Computed values

Compound	System	Theory	Remark	Result
the aqueous cleavage of the Si-Si bond of Si(OH)3-SiH3 (a cluster model of silicon) by two HF	3 further explicit waters, etchant at 1 mol/L, its parts already together, associative path	PBE0-D3(BJ)/SMD//B3LYP-D4	this method missed its lab check	Gibbs energy of the reactant complex relative to the separated reactants (25 °C) 18.7 kJ/mol; Gibbs energy of the first transition state relative to the separated reactants (Si-F forms, 25 °C) 62.4 kJ/mol; Gibbs energy of the intermediate relative to the separated reactants (adduct, 25 °C) 34.3 kJ/mol; Gibbs energy of the second transition state relative to the separated reactants (Si-Si breaks and H transfer, 25 °C) 81.7 kJ/mol; Gibbs energy of the product complex relative to the separated reactants (25 °C) -91.9 kJ/mol
aqueous cleavage of the Ge-N bond of Ge(OH)3-NHGeH3 (a cluster model of germanium oxynitride) by OH⁻	plus 3 explicit H2O, etchant conc. 1 M, proceeding associatively	LC-ωPBE-D3(BJ)/SMD//B3LYP-D4	this method missed its lab check	Gibbs energy of the reactant complex relative to the separated reactants (25 °C) 10.6 kJ/mol; Gibbs energy of the first transition state relative to the separated reactants (Ge-O forms and H transfer, 25 °C) 38.6 kJ/mol; Gibbs energy of the first intermediate relative to the separated reactants (adduct, 25 °C) 5.4 kJ/mol; Gibbs energy of the second transition state relative to the separated reactants (H transfer, 25 °C) 29.7 kJ/mol; Gibbs energy of the second intermediate relative to the separated reactants (adduct, 25 °C) 14.9 kJ/mol; Gibbs energy of the third transition state relative to the separated reactants (H transfer, 25 °C) 19.1 kJ/mol
aqueous cleavage of the Si-N bond of Si(NH2)2-NH in the ring Si(NH2)2NH(SiH2NH)2 (a cluster model of silicon nitride) by water	3 additional explicit water molecules, pure water, associative mechanism	PBE0-D3(BJ)/SMD//B3LYP-D4	this method missed its lab check	Gibbs energy of the reactant complex relative to the separated reactants (25 °C) 6.1 kJ/mol; Gibbs energy of the first transition state relative to the separated reactants (Si-O forms, 25 °C) 73.3 kJ/mol; Gibbs energy of the first intermediate relative to the separated reactants (adduct, 25 °C) -0.2 kJ/mol; Gibbs energy of the second transition state relative to the separated reactants (H transfer, 25 °C) 25.3 kJ/mol; Gibbs energy of the second intermediate relative to the separated reactants (adduct, 25 °C) 26.6 kJ/mol; Gibbs energy of the product complex relative to the separated reactants (25 °C) -40.2 kJ/mol
water attack in the aqueous phase that breaks the Si–Si bond of Si(OH)₂-Si on a (100)-type edge of a ten-atom silicon cage passivated with hydrogen	+3 explicit H2O, pure H2O, direct, no adduct	PBE0-D3(BJ)/SMD//B3LYP-D4	this method missed its lab check	Gibbs energy of the reactant complex relative to the separated reactants (25 °C) 5.2 kJ/mol; Gibbs energy of the first transition state relative to the separated reactants (Si-O forms, Si-Si breaks and H transfer, 25 °C) 64.2 kJ/mol; Gibbs energy of the intermediate relative to the separated reactants (with the bond broken and a new group on the center, 25 °C) 51.4 kJ/mol; Gibbs energy of the second transition state relative to the separated reactants (2 H transfers, 25 °C) 53.6 kJ/mol; Gibbs energy of the product complex relative to the separated reactants (25 °C) -66.2 kJ/mol
breaking of the Si-O bond in a cluster model of SiO₂, SiF₃-OSi(OH)F₂, on reaction with HF in the aqueous phase	plus 3 explicit H2O, etchant conc. 1 M, proceeding associatively	PBE0-D3(BJ)/SMD//B3LYP-D4	this method missed its lab check	Gibbs energy of the reactant complex relative to the separated reactants (25 °C) 19.3 kJ/mol; Gibbs energy of the first transition state relative to the separated reactants (Si-F forms and H transfer, 25 °C) 23.6 kJ/mol; Gibbs energy of the first intermediate relative to the separated reactants (adduct, 25 °C) -9.9 kJ/mol; Gibbs energy of the second transition state relative to the separated reactants (Si-O forms, 25 °C) 13.5 kJ/mol; Gibbs energy of the second intermediate relative to the separated reactants (adduct, 25 °C) 14.4 kJ/mol; Gibbs energy of the third intermediate relative to the separated reactants (adduct, 25 °C) 2.5 kJ/mol
cleavage of the Si–Cl bond in SiCl₃-Cl by aqueous HF	plus 3 explicit H2O, etchant conc. 1 M, proceeding associatively	DLPNO-CCSD(T)/CBS//B3LYP-D4 plus ωB97M-V/SMD solvation	this method missed its lab check	Gibbs energy of the reactant complex relative to the separated reactants (25 °C) 36.3 kJ/mol; Gibbs energy of the first transition state relative to the separated reactants (Si-F forms and 2 H transfers, 25 °C) 68.9 kJ/mol; Gibbs energy of the intermediate relative to the separated reactants (adduct, 25 °C) 7.6 kJ/mol; Gibbs energy of the second transition state relative to the separated reactants (Si-Cl breaks, 25 °C) 22.5 kJ/mol; Gibbs energy of the product complex relative to the separated reactants (25 °C) -0.5 kJ/mol
aqueous cleavage of the Si-O bond of Si(OH)2-O in the ring Si(OH)2O(Si(OH)2O) (a cluster model of strained SiO2) by acid hydrolysis with H3O⁺	plus 3 explicit H2O, etchant conc. 1 M, proceeding associatively	ωB97M-V/SMD//B3LYP-D4	this method missed its lab check; probably too high, as the hydronium must stay beside the bond	Gibbs energy of the reactant complex relative to the separated reactants (25 °C) 33.6 kJ/mol; Gibbs energy of the first transition state relative to the separated reactants (Si-O forms, 25 °C) 39.0 kJ/mol; Gibbs energy of the intermediate relative to the separated reactants (adduct, 25 °C) 37.1 kJ/mol; Gibbs energy of the product complex relative to the separated reactants (25 °C) -53.8 kJ/mol
Si(NHSiH₃)₂(NH₂)-NHSiH₃ + HF reaction in water (Si–N bond breaking, silicon nitride cluster model)	plus 3 explicit H2O, etchant conc. 1 M, proceeding associatively	ωB97M-V/C-PCM//B3LYP-D4	this method missed its lab check	Gibbs energy of the reactant complex relative to the separated reactants (25 °C) 10.0 kJ/mol; Gibbs energy of the first transition state relative to the separated reactants (Si-F forms, 25 °C) 26.5 kJ/mol; Gibbs energy of the first intermediate relative to the separated reactants (adduct, 25 °C) -37.7 kJ/mol; Gibbs energy of the second transition state relative to the separated reactants (2 H transfers, 25 °C) 31.1 kJ/mol; Gibbs energy of the second intermediate relative to the separated reactants (adduct, 25 °C) -5.7 kJ/mol; Gibbs energy of the third transition state relative to the separated reactants (Si-N breaks, 25 °C) -3.2 kJ/mol
oxidative attack of aqueous H₂O₂ on the Si–C bond of the Si(OH)₃-CH₃ cluster used to model a low-κ organosilicate	3 additional explicit water molecules, 1 M etchant, stepwise oxidation	DLPNO-CCSD(T)/CBS//B3LYP-D4 plus ωB97M-V/SMD solvation	this method missed its lab check	Gibbs energy of the reactant complex relative to the separated reactants (25 °C) 23.2 kJ/mol; Gibbs energy of the intermediate relative to the separated reactants (adduct, 25 °C) 113.4 kJ/mol; Gibbs energy of the second transition state relative to the separated reactants (C-O forms, Si-C breaks and O-O breaks, 25 °C) 170.5 kJ/mol; Gibbs energy of the product complex relative to the separated reactants (25 °C) -322.8 kJ/mol
the aqueous cleavage of the Al-N bond of [Al(OH)3-NH2]⁻ (a cluster model of AlN in an alkali) by HF	3 further explicit waters, etchant at 1 mol/L, a path on which the metal first binds the new group	LC-ωPBE-D3(BJ)/SMD//B3LYP-D4	this method missed its lab check; includes the metal's uptake of water; the metal may hold too few waters	Gibbs energy of the reactant complex relative to the separated reactants (25 °C) -66.7 kJ/mol; Gibbs energy of the first transition state relative to the separated reactants (Al-F forms, 25 °C) -60.7 kJ/mol; Gibbs energy of the intermediate relative to the separated reactants (with the bond whole and a new group other than water on the metal, 25 °C) -106.7 kJ/mol; Gibbs energy of the second transition state relative to the separated reactants (Al-N breaks, 25 °C) -90.5 kJ/mol; Gibbs energy of the product complex relative to the separated reactants (25 °C) -100.6 kJ/mol
breaking of the Ga-P bond in a cluster model of GaP, Ga(OH)₂(H₂O)-PH₂, on reaction with HF in the aqueous phase	no further explicit waters, etchant at 1 mol/L, a path on which the metal first binds the new group	ωB97M-V/C-PCM//B3LYP-D4	this method missed its lab check; includes the metal's uptake of water; the metal may hold too few waters	Gibbs energy of the reactant complex relative to the separated reactants (25 °C) -11.6 kJ/mol; Gibbs energy of the first transition state relative to the separated reactants (Ga-F forms and H transfer, 25 °C) 18.4 kJ/mol; Gibbs energy of the first intermediate relative to the separated reactants (with the bond whole and a new group other than water on the metal, 25 °C) -44.7 kJ/mol; Gibbs energy of the second transition state relative to the separated reactants (2 H transfers, 25 °C) 37.5 kJ/mol; Gibbs energy of the second intermediate relative to the separated reactants (with the bond whole and a new group other than water on the metal, 25 °C) -24.4 kJ/mol; Gibbs energy of the third transition state relative to the separated reactants (Ga-P breaks, 25 °C) 3.1 kJ/mol
the aqueous cleavage of the Si-N bond of SiF3-NHSiH3 (a cluster model of silicon nitride) by water (helped by HF)	3 further explicit waters, etchant at 1 mol/L, associative path	LC-ωPBE-D3(BJ)/SMD//B3LYP-D4	this method missed its lab check	Gibbs energy of the reactant complex relative to the separated reactants (25 °C) 29.9 kJ/mol; Gibbs energy of the first intermediate relative to the separated reactants (adduct, 25 °C) 21.5 kJ/mol; Gibbs energy of the second transition state relative to the separated reactants (4 H transfers, 25 °C) 22.4 kJ/mol; Gibbs energy of the second intermediate relative to the separated reactants (adduct, 25 °C) -10.9 kJ/mol; Gibbs energy of the product complex relative to the separated reactants (25 °C) -38.5 kJ/mol
reaction in which H₂O₂ oxidizes the Si-Si bond of the silicon model cluster Si(SiH₃)₂(OH)-SiH₃ in water	no further explicit waters, etchant at 1 mol/L, one-step oxidation	ωB97M-V/SMD//B3LYP-D4	this method missed its lab check	Gibbs energy of the reactant complex relative to the separated reactants (25 °C) 21.5 kJ/mol; Gibbs energy of the product complex relative to the separated reactants (25 °C) -511.3 kJ/mol
aqueous cleavage of the Ga-O bond of Ga(OH)2(H2O)-OSn(OH)3 (a cluster model of an oxide of In, Ga, Zn or Sn, such as IGZO or ITO) by F⁻	explicit solvation by 3 further H2O, 1 mol dm⁻³ etchant, mechanism in which the metal first coordinates the new ligand	r2SCAN-D4/SMD//B3LYP-D4	this method missed its lab check; includes the metal's uptake of water; the metal may hold too few waters; forms with a further bridge, which can be much lower, were left out	Gibbs energy of the reactant complex relative to the separated reactants (25 °C) -77.8 kJ/mol; Gibbs energy of the first transition state relative to the separated reactants (Ga-F forms and H transfer, 25 °C) -64.1 kJ/mol; Gibbs energy of the intermediate relative to the separated reactants (with the bond whole and a new group other than water on the metal, 25 °C) -94.1 kJ/mol; Gibbs energy of the second transition state relative to the separated reactants (Ga-O breaks, 25 °C) -70.3 kJ/mol; Gibbs energy of the product complex relative to the separated reactants (25 °C) -72.6 kJ/mol
hydrolysis of the Ta–O bond in the Ta₂O₅ cluster model TaO(OH)₂-OTaO(OH)₂ by H2O in aqueous solution	+3 explicit H2O, pure H2O, hydrolysis	ωB97M-V/C-PCM//B3LYP-D4	this method missed its lab check; includes the metal's uptake of water; the metal may hold too few waters; forms with a further bridge, which can be much lower, were left out	Gibbs energy of the reactant complex relative to the separated reactants (25 °C) -102.0 kJ/mol; Gibbs energy of the transition state relative to the separated reactants (Ta-O breaks, 25 °C) -11.8 kJ/mol; Gibbs energy of the product complex relative to the separated reactants (25 °C) -86.3 kJ/mol
aqueous cleavage of the Si-H bond of Si(OSiH3)3-H (a cluster model of silicon's native oxide) by water (helped by ethylenediamine)	plus 3 explicit H2O, etchant conc. 1 M, proceeding associatively	ωB97M-V/SMD//B3LYP-D4	this method missed its lab check	Gibbs energy of the reactant complex relative to the separated reactants (25 °C) 29.1 kJ/mol; Gibbs energy of the first transition state relative to the separated reactants (Si-O forms and H transfer, 25 °C) 54.3 kJ/mol; Gibbs energy of the intermediate relative to the separated reactants (adduct, 25 °C) 28.4 kJ/mol; Gibbs energy of the second transition state relative to the separated reactants (Si-H breaks and 2 H transfers, 25 °C) 68.0 kJ/mol; Gibbs energy of the product complex relative to the separated reactants (25 °C) -76.0 kJ/mol
the aqueous cleavage of the Si-Si bond of Si(OH)3-SiH3 (a cluster model of silicon) by HO2⁻ (keeping its O-O bond)	3 further explicit waters, etchant at 1 mol/L, associative path	r2SCAN-D4/SMD//B3LYP-D4	this method missed its lab check	Gibbs energy of the reactant complex relative to the separated reactants (25 °C) -23.3 kJ/mol; Gibbs energy of the first transition state relative to the separated reactants (Si-O forms, 25 °C) 13.6 kJ/mol; Gibbs energy of the first intermediate relative to the separated reactants (adduct, 25 °C) -3.8 kJ/mol; Gibbs energy of the second transition state relative to the separated reactants (Si-Si breaks, 25 °C) 30.4 kJ/mol; Gibbs energy of the second intermediate relative to the separated reactants (with the bond broken and a new group on the center, 25 °C) -10.5 kJ/mol; Gibbs energy of the third transition state relative to the separated reactants (H transfer, 25 °C) -12.3 kJ/mol
the aqueous cleavage of the Si-Si bond of SiH2(OH)-SiH3 (a cluster model of silicon) by HF2⁻	3 further explicit waters, etchant at 1 mol/L, associative path	r2SCAN-D4/SMD//B3LYP-D4	this method missed its lab check	Gibbs energy of the reactant complex relative to the separated reactants (25 °C) 14.0 kJ/mol; Gibbs energy of the first transition state relative to the separated reactants (Si-F forms, 25 °C) 48.8 kJ/mol; Gibbs energy of the first intermediate relative to the separated reactants (adduct, 25 °C) 29.5 kJ/mol; Gibbs energy of the second transition state relative to the separated reactants (Si-Si breaks, 25 °C) 56.0 kJ/mol; Gibbs energy of the second intermediate relative to the separated reactants (with the bond broken and a new group on the center, 25 °C) 46.5 kJ/mol; Gibbs energy of the third transition state relative to the separated reactants (H transfer, 25 °C) 43.6 kJ/mol
aqueous-phase scission of the silicon–germanium bond in SiH₂(OH)-GeH₃ (a molecular model for SiGe) by the HF₂⁻ ion	plus 3 explicit H2O, etchant conc. 1 M, proceeding associatively	PBE0-D3(BJ)/SMD//B3LYP-D4	this method missed its lab check	Gibbs energy of the reactant complex relative to the separated reactants (25 °C) 18.0 kJ/mol; Gibbs energy of the first transition state relative to the separated reactants (Si-F forms and 2 H transfers, 25 °C) 51.6 kJ/mol; Gibbs energy of the first intermediate relative to the separated reactants (adduct, 25 °C) 35.7 kJ/mol; Gibbs energy of the second transition state relative to the separated reactants (Si-Ge breaks, 25 °C) 48.4 kJ/mol; Gibbs energy of the second intermediate relative to the separated reactants (with the bond broken and a new group on the center, 25 °C) 32.8 kJ/mol; Gibbs energy of the third transition state relative to the separated reactants (H transfer, 25 °C) 42.8 kJ/mol
Ti–N bond cleavage in Ti(OH)₃-NH₂ (a cluster model of an oxidized titanium nitride surface) by H₃PO₄ in aqueous solution	explicit solvation by 3 further H2O, 1 mol dm⁻³ etchant, mechanism in which the metal first coordinates the new ligand	PBE0-D3(BJ)/SMD//B3LYP-D4	this method missed its lab check; includes the metal's uptake of water; the metal may hold too few waters	Gibbs energy of the reactant complex relative to the separated reactants (25 °C) -22.8 kJ/mol; Gibbs energy of the first transition state relative to the separated reactants (Ti-O forms, 25 °C) -15.7 kJ/mol; Gibbs energy of the first intermediate relative to the separated reactants (with the bond whole and a new group other than water on the metal, 25 °C) -54.0 kJ/mol; Gibbs energy of the second transition state relative to the separated reactants (Ti-O forms, 25 °C) -23.1 kJ/mol; Gibbs energy of the second intermediate relative to the separated reactants (with the bond whole and a new group other than water on the metal, 25 °C) -49.7 kJ/mol; Gibbs energy of the third transition state relative to the separated reactants (Ti-N breaks and H transfer, 25 °C) -11.1 kJ/mol
aqueous cleavage of the B-O bond of [B(OH)2F-OSiH3]⁻ (a cluster model of borosilicate glass) by H3PO4	3 extra explicit H2O, [etchant] = 1 M, dissociative mechanism	r2SCAN-D4/SMD//B3LYP-D4	this method missed its lab check	Gibbs energy of the reactant complex relative to the separated reactants (25 °C) -11.6 kJ/mol; Gibbs energy of the first transition state relative to the separated reactants (B-O breaks and H transfer, 25 °C) 22.7 kJ/mol; Gibbs energy of the intermediate relative to the separated reactants (with the bond broken and nothing in its place, 25 °C) -9.2 kJ/mol; Gibbs energy of the second transition state relative to the separated reactants (B-O forms, 25 °C) 15.6 kJ/mol; Gibbs energy of the product complex relative to the separated reactants (25 °C) -10.0 kJ/mol
Si–N scission by OH⁻(aq) at Si(OH)₂-NH in cyclo-Si(OH)₂NH(SiH₂NH) (Si3N4 cluster model)	plus 3 explicit H2O, etchant conc. 1 M, proceeding associatively	ωB97M-V/SMD//B3LYP-D4	this method missed its lab check	Gibbs energy of the reactant complex relative to the separated reactants (25 °C) -0.7 kJ/mol; Gibbs energy of the first transition state relative to the separated reactants (Si-O forms, 25 °C) 41.2 kJ/mol; Gibbs energy of the intermediate relative to the separated reactants (adduct, 25 °C) -4.3 kJ/mol; Gibbs energy of the product complex relative to the separated reactants (25 °C) -107.5 kJ/mol
H₃O⁺-assisted cleavage of the Ge–N bond in Ge(OH)₃-NH₂ (a model cluster for the oxidized germanium nitride surface) by HF in water	explicit solvation by 3 extra waters, 1 molar etchant in preassociated form, associative channel	PBE0-D3(BJ)/SMD//B3LYP-D4	this method missed its lab check	Gibbs energy of the reactant complex relative to the separated reactants (25 °C) -19.2 kJ/mol; Gibbs energy of the intermediate relative to the separated reactants (adduct, 25 °C) -56.0 kJ/mol; Gibbs energy of the second transition state relative to the separated reactants (Ge-N breaks, 25 °C) -0.8 kJ/mol; Gibbs energy of the product complex relative to the separated reactants (25 °C) -69.3 kJ/mol
Si-Si bond cleavage by aqueous HF in the Si(SiH₃)(SnH₃)(OH)-SiH₃ cluster model of SiGeSn	plus 3 explicit H2O, etchant conc. 1 M, proceeding associatively	LC-ωPBE-D3(BJ)/SMD//B3LYP-D4	this method missed its lab check	Gibbs energy of the reactant complex relative to the separated reactants (25 °C) 22.0 kJ/mol; Gibbs energy of the first transition state relative to the separated reactants (Si-F forms and 2 H transfers, 25 °C) 63.4 kJ/mol; Gibbs energy of the intermediate relative to the separated reactants (adduct, 25 °C) 59.0 kJ/mol; Gibbs energy of the product complex relative to the separated reactants (25 °C) -67.6 kJ/mol
cleavage of the Si–H bond in Si(SiH₃)F₂-H (Si cluster model) by aqueous HF₂⁻	plus 3 explicit H2O, etchant conc. 1 M, proceeding associatively	ωB97M-V/C-PCM//B3LYP-D4	this method missed its lab check	Gibbs energy of the reactant complex relative to the separated reactants (25 °C) 15.6 kJ/mol; Gibbs energy of the first transition state relative to the separated reactants (Si-F forms, 25 °C) 16.9 kJ/mol; Gibbs energy of the first intermediate relative to the separated reactants (adduct, 25 °C) -0.3 kJ/mol; Gibbs energy of the second transition state relative to the separated reactants (Si-F forms and H transfer, 25 °C) 31.2 kJ/mol; Gibbs energy of the second intermediate relative to the separated reactants (adduct, 25 °C) 34.1 kJ/mol; Gibbs energy of the third transition state relative to the separated reactants (Si-H breaks and H transfer, 25 °C) 36.2 kJ/mol
Si-Si bond cleavage in Si(SiH₃)F₂-SiH₃ (a cluster model of silicon) by HF in aqueous solution	plus 6 explicit H2O, etchant conc. 1 M, proceeding associatively	LC-ωPBE-D3(BJ)/SMD//B3LYP-D4	this method missed its lab check	Gibbs energy of the reactant complex relative to the separated reactants (25 °C) 28.3 kJ/mol; Gibbs energy of the first transition state relative to the separated reactants (Si-F forms, 25 °C) 30.2 kJ/mol; Gibbs energy of the first intermediate relative to the separated reactants (adduct, 25 °C) 9.7 kJ/mol; Gibbs energy of the second transition state relative to the separated reactants (Si-Si breaks, 25 °C) 97.8 kJ/mol; Gibbs energy of the second intermediate relative to the separated reactants (with the bond broken and a new group on the center, 25 °C) 91.5 kJ/mol; Gibbs energy of the product complex relative to the separated reactants (25 °C) -100.9 kJ/mol
aqueous oxidation of the Si-H bond of Si(OSiH3)(SiH3)2-H (a cluster model of silicon's native oxide) by H2O2	3 additional explicit water molecules, 1 M etchant, stepwise oxidation	LC-ωPBE-D3(BJ)/SMD//B3LYP-D4	this method missed its lab check	Gibbs energy of the reactant complex relative to the separated reactants (25 °C) 31.7 kJ/mol; Gibbs energy of the intermediate relative to the separated reactants (adduct, 25 °C) 78.7 kJ/mol; Gibbs energy of the second transition state relative to the separated reactants (H-O forms, Si-H breaks, O-O breaks and H transfer, 25 °C) 144.4 kJ/mol; Gibbs energy of the product complex relative to the separated reactants (25 °C) -418.6 kJ/mol
acid-promoted hydrolysis of the Ge–N linkage in Ge(OH)₃-NHGe(OH)₃, a molecular model of surface-oxidised germanium nitride, by H₃O⁺ in the aqueous phase	plus 3 explicit H2O, etchant conc. 1 M, proceeding associatively	LC-ωPBE-D3(BJ)/SMD//B3LYP-D4	this method missed its lab check	Gibbs energy of the reactant complex relative to the separated reactants (25 °C) 22.0 kJ/mol; Gibbs energy of the first transition state relative to the separated reactants (Ge-O forms, 25 °C) 34.7 kJ/mol; Gibbs energy of the intermediate relative to the separated reactants (adduct, 25 °C) 20.8 kJ/mol; Gibbs energy of the second transition state relative to the separated reactants (Ge-N breaks and H transfer, 25 °C) 45.4 kJ/mol; Gibbs energy of the product complex relative to the separated reactants (25 °C) -17.2 kJ/mol
Ge–H bond-breaking reaction between the OH⁻ anion and the Ge model cluster GeH(GeH₃)₂-H with water as solvent	3 more waters included explicitly, 1 mol dm⁻³ etchant, proceeds directly with no adduct	DLPNO-CCSD(T)/CBS//B3LYP-D4 plus ωB97M-V/SMD solvation	this method missed its lab check	Gibbs energy of the reactant complex relative to the separated reactants (25 °C) 36.1 kJ/mol; Gibbs energy of the intermediate relative to the separated reactants (with the bond broken and a new group on the center, 25 °C) 125.1 kJ/mol; Gibbs energy of the second transition state relative to the separated reactants (H transfer, 25 °C) 128.5 kJ/mol; Gibbs energy of the product complex relative to the separated reactants (25 °C) 19.4 kJ/mol
aqueous-phase reaction of HF with SiH₃–OSiH₃ (hydrogen silsesquioxane cluster model) that breaks the Si–O bond	plus 3 explicit H2O, etchant conc. 1 M, proceeding associatively	ωB97M-V/C-PCM//B3LYP-D4	this method missed its lab check	Gibbs energy of the reactant complex relative to the separated reactants (25 °C) 33.4 kJ/mol; Gibbs energy of the first intermediate relative to the separated reactants (adduct, 25 °C) 62.7 kJ/mol; Gibbs energy of the second intermediate relative to the separated reactants (adduct, 25 °C) 23.2 kJ/mol; Gibbs energy of the product complex relative to the separated reactants (25 °C) 20.2 kJ/mol
aqueous cleavage of the Si-O bond of Si(CH3)3-OSi(OH)3 (a cluster model of a silylated oxide or low-k film) by water (helped by ethylenediamine)	plus 3 explicit H2O, etchant conc. 1 M, proceeding associatively	PBE0-D3(BJ)/SMD//B3LYP-D4	this method missed its lab check	Gibbs energy of the reactant complex relative to the separated reactants (25 °C) -5.1 kJ/mol; Gibbs energy of the first transition state relative to the separated reactants (Si-O forms, 25 °C) 89.4 kJ/mol; Gibbs energy of the intermediate relative to the separated reactants (adduct, 25 °C) 77.9 kJ/mol; Gibbs energy of the second transition state relative to the separated reactants (Si-O breaks, 25 °C) 79.1 kJ/mol; Gibbs energy of the product complex relative to the separated reactants (25 °C) 9.9 kJ/mol
Si-O acid hydrolysis step in wet etching of Ti silicate with aqueous H₃O⁺ (cluster model Si(OH)₃-OTi(OH)₃)	plus 3 explicit H2O, etchant conc. 1 M, proceeding associatively	LC-ωPBE-D3(BJ)/SMD//B3LYP-D4	this method missed its lab check; includes the metal's uptake of water; the metal may hold too few waters; forms with a further bridge, which can be much lower, were left out	Gibbs energy of the reactant complex relative to the separated reactants (25 °C) 19.8 kJ/mol; Gibbs energy of the first transition state relative to the separated reactants (Si-O forms, 25 °C) 68.9 kJ/mol; Gibbs energy of the first intermediate relative to the separated reactants (adduct, 25 °C) 51.1 kJ/mol; Gibbs energy of the second intermediate relative to the separated reactants (adduct, 25 °C) 62.7 kJ/mol; Gibbs energy of the third transition state relative to the separated reactants (Si-O breaks, 25 °C) 67.6 kJ/mol; Gibbs energy of the product complex relative to the separated reactants (25 °C) 28.7 kJ/mol